DFT results

TiNbAu$_{6}$ in #12 by DFT (r2SCAN) → heat of formation -0.17 eV atom⁻¹
CoPd$_{2}$S$_{2}$ in #72 by DFT (r2SCAN) → mean atomic volume 14.3 Å3/atom